DFT results

When TlAgTe [Pnma] is calculated with PBEsol, the Voigt–Reuss–Hill shear modulus is 11.91 GPa, the Hill Young's modulus EH is 32.88 GPa, the Poisson's ratio (Hill) is 0.381, the longitudinal sound speed in the polycrystalline material is 2.610 km s⁻¹ and the polycrystalline transverse sound velocity is 1.145 km s⁻¹.
When Mo2Nb2CN3 [P3m1] is calculated with PET-MAD-S 1.6 (machine-learned potential), the Voigt–Reuss–Hill shear modulus is 182.8 GPa, the Hill Young's modulus EH is 444.9 GPa, the stiffness matrix element C11 is 468.7 GPa, the stiffness matrix element C12 is 157.2 GPa, the stiffness matrix element C13 is 135.1 GPa and the stiffness matrix element C33 is 571.0 GPa.
We ran PET-OMat-S (machine-learned potential) on ZnPtHf [P-62m] and found that its Voigt–Reuss–Hill shear modulus is 55.86 GPa, its Hill Young's modulus EH is 149.3 GPa, its stiffness matrix element C11 is 234.6 GPa, its stiffness matrix element C12 is 132.7 GPa, its stiffness matrix element C13 is 116.8 GPa and its stiffness matrix element C33 is 183.0 GPa.
We ran SevenNet-0 (machine-learned potential) on Ni4AgW [F-43m] and found that its Voigt–Reuss–Hill shear modulus is 54.75 GPa, its Hill Young's modulus EH is 151.3 GPa, its stiffness matrix element C11 is 257.7 GPa, its stiffness matrix element C12 is 191.9 GPa, its stiffness matrix element C44 is 77.07 GPa and its Poisson's ratio (Hill) is 0.382.
We ran PET-OMat-S (machine-learned potential) on La3Te2S [P-3m1] and found that its Voigt–Reuss–Hill shear modulus is 26.56 GPa, its Hill Young's modulus EH is 69.32 GPa, its stiffness matrix element C11 is 91.85 GPa, its stiffness matrix element C12 is 33.57 GPa, its stiffness matrix element C13 is 50.59 GPa and its stiffness matrix element C33 is 80.57 GPa.
When B8 BeSe is calculated with PBEsol, the Voigt–Reuss–Hill shear modulus is 31.24 GPa, the Hill Young's modulus EH is 84.52 GPa, the stiffness matrix element C11 is 160.1 GPa, the stiffness matrix element C12 is 79.32 GPa and the stiffness matrix element C13 is 46.63 GPa.
We ran PET-OMAD-S (machine-learned potential) on delafossite CuGaO2 [R-3m] and found that its Voigt–Reuss–Hill shear modulus is 55.63 GPa, its Hill Young's modulus EH is 149.8 GPa, its stiffness matrix element C11 is 234.8 GPa, its stiffness matrix element C12 is 87.73 GPa, its stiffness matrix element C13 is 102.3 GPa and its stiffness matrix element C33 is 487.4 GPa.
When WNb2CN2 [Amm2] is calculated with PET-OMat-S (machine-learned potential), the Voigt–Reuss–Hill shear modulus is 221.7 GPa, the Hill Young's modulus EH is 543.9 GPa, the Poisson's ratio (Hill) is 0.227, the longitudinal sound speed in the polycrystalline material is 7.788 km s⁻¹, the polycrystalline transverse sound velocity is 4.630 km s⁻¹ and the ΘD (elastic) is 687.0 K.
When Ga3Ni3Co3ZrHf2 [Imm2] is calculated with PET-OMat-S (machine-learned potential), the Voigt–Reuss–Hill shear modulus is 39.44 GPa, the Hill Young's modulus EH is 109.1 GPa, the largest normal-mode wavenumber at the simulation cell's Brillouin-zone center is 228.3 cm-1, the energy of mixing ΔE_mix (reference states: HfCoNiGa and ZrCoNiGa, both in space group F-43m) is 0.543 meV per atom, the Poisson's ratio (Hill) is 0.383 and the longitudinal sound speed in the polycrystalline material is 4.556 km s⁻¹.
When SrHOI [P63mc] is calculated with SevenNet-0 (machine-learned potential), the Voigt–Reuss–Hill shear modulus is 13.11 GPa, the Hill Young's modulus EH is 34.51 GPa, the stiffness matrix element C11 is 56.68 GPa, the stiffness matrix element C12 is 24.57 GPa, the stiffness matrix element C13 is 15.88 GPa and the stiffness matrix element C33 is 56.42 GPa.
We ran MACE-MPA-0 (machine-learned potential) on Nb4MoN5 [Amm2] and found that its Voigt–Reuss–Hill shear modulus is 160.8 GPa, its Hill Young's modulus EH is 425.0 GPa, its Poisson's ratio (Hill) is 0.321, its longitudinal sound speed in the polycrystalline material is 8.569 km s⁻¹, its polycrystalline transverse sound velocity is 4.397 km s⁻¹ and its ΘD (elastic) is 664.7 K.
We ran Stillinger-Weber (force field) on Zn2Cd4SSe5 [P3m1] and found that its Voigt–Reuss–Hill shear modulus is 32.73 GPa, its Hill Young's modulus EH is 83.21 GPa, its stiffness matrix element C11 is 110.7 GPa, its stiffness matrix element C12 is 40.32 GPa, its stiffness matrix element C13 is 34.31 GPa and its stiffness matrix element C33 is 106.3 GPa.
We ran GFN1-xTB (tight binding) on BGaAl3As5 [Imm2] and found that its Voigt–Reuss–Hill shear modulus is 30.80 GPa, its Hill Young's modulus EH is 81.44 GPa, its Poisson's ratio (Hill) is 0.322, its HV (empirical estimate) is 4.651 GPa, its longitudinal sound speed in the polycrystalline material is 5.163 km s⁻¹ and its polycrystalline transverse sound velocity is 2.646 km s⁻¹.
When CdAu2Sr [R-3m] is calculated with SevenNet-0 (machine-learned potential), the Voigt–Reuss–Hill shear modulus is 15.00 GPa, the Hill Young's modulus EH is 41.12 GPa, the stiffness matrix element C11 is 84.98 GPa, the stiffness matrix element C12 is 53.42 GPa, the stiffness matrix element C13 is 38.06 GPa and the stiffness matrix element C33 is 61.30 GPa.
When SnTi2O6 [P-31m] is calculated with rigid-ion Morse (force field), the Voigt–Reuss–Hill shear modulus is 121.2 GPa, the Hill Young's modulus EH is 305.2 GPa, the stiffness matrix element C11 is 391.6 GPa, the stiffness matrix element C12 is 143.2 GPa, the stiffness matrix element C13 is 133.3 GPa and the stiffness matrix element C33 is 310.4 GPa.
We ran PET-MAD-S 1.6 (machine-learned potential) on NbZrSiC [P-6m2] and found that its Voigt–Reuss–Hill shear modulus is 101.2 GPa, its Hill Young's modulus EH is 255.1 GPa, its stiffness matrix element C11 is 280.0 GPa, its stiffness matrix element C12 is 128.6 GPa, its stiffness matrix element C13 is 120.6 GPa and its stiffness matrix element C33 is 295.8 GPa.
We ran PET-MAD-S 1.6 (machine-learned potential) on Mg8Te7O [P3m1] and found that its Voigt–Reuss–Hill shear modulus is 14.38 GPa, its Hill Young's modulus EH is 38.55 GPa, its largest normal-mode wavenumber at the simulation cell's Brillouin-zone center is 414.9 cm-1, its energy of mixing ΔE_mix (reference states: MgTe and MgO, both in space group P63mc) is 110.9 meV per atom, its Poisson's ratio (Hill) is 0.341 and its longitudinal sound speed in the polycrystalline material is 3.930 km s⁻¹.
When ordered Hf0.5Ti0.5Al [P4/mmm] is calculated with PET-MAD-S 1.6 (machine-learned potential), the Voigt–Reuss–Hill shear modulus is 61.88 GPa, the Hill Young's modulus EH is 157.4 GPa, the stiffness matrix element C11 is 163.7 GPa, the stiffness matrix element C12 is 86.62 GPa, the stiffness matrix element C13 is 92.88 GPa and the stiffness matrix element C33 is 163.0 GPa.
We ran Stillinger-Weber (force field) on Zn3HgCd2Te6 [P3m1] and found that its Voigt–Reuss–Hill shear modulus is 19.31 GPa, its Hill Young's modulus EH is 51.12 GPa, its stiffness matrix element C11 is 81.37 GPa, its stiffness matrix element C12 is 37.65 GPa, its stiffness matrix element C13 is 31.54 GPa and its stiffness matrix element C33 is 72.64 GPa.
When Sr2Zn3 [P-3m1] is calculated with PET-OMat-S (machine-learned potential), the Voigt–Reuss–Hill shear modulus is 8.08 GPa, the Hill Young's modulus EH is 21.85 GPa, the stiffness matrix element C11 is 47.43 GPa, the stiffness matrix element C12 is 25.41 GPa, the stiffness matrix element C13 is 13.91 GPa and the stiffness matrix element C33 is 30.76 GPa.
When V2Al3Zn3 [C222] is calculated with MACE-MPA-0 (machine-learned potential), the Voigt–Reuss–Hill shear modulus is 49.66 GPa, the Hill Young's modulus EH is 130.0 GPa, the largest normal-mode wavenumber at the simulation cell's Brillouin-zone center is 319.4 cm-1, the Poisson's ratio (Hill) is 0.309, the longitudinal sound speed in the polycrystalline material is 5.704 km s⁻¹ and the polycrystalline transverse sound velocity is 2.997 km s⁻¹.
When Sr2HfAlO6 [Fm-3m] is calculated with MACE-MPA-0 (machine-learned potential), the Voigt–Reuss–Hill shear modulus is 69.52 GPa, the Hill Young's modulus EH is 180.5 GPa, the stiffness matrix element C11 is 254.9 GPa, the stiffness matrix element C12 is 96.16 GPa, the stiffness matrix element C44 is 63.63 GPa and the Poisson's ratio (Hill) is 0.298.
We ran MACE-MPA-0 (machine-learned potential) on Ga2Cu4Ti3 [P-62m] and found that its Voigt–Reuss–Hill shear modulus is 53.03 GPa, its Hill Young's modulus EH is 140.1 GPa, its stiffness matrix element C11 is 191.7 GPa, its stiffness matrix element C12 is 95.50 GPa, its stiffness matrix element C13 is 105.4 GPa and its stiffness matrix element C33 is 176.4 GPa.
When antiperovskite La3InN [Pm-3m] is calculated with PET-OMAD-S (machine-learned potential), the Voigt–Reuss–Hill shear modulus is 30.99 GPa, the Hill Young's modulus EH is 80.44 GPa, the stiffness matrix element C11 is 124.5 GPa, the stiffness matrix element C12 is 37.23 GPa, the stiffness matrix element C44 is 24.57 GPa and the Poisson's ratio (Hill) is 0.298.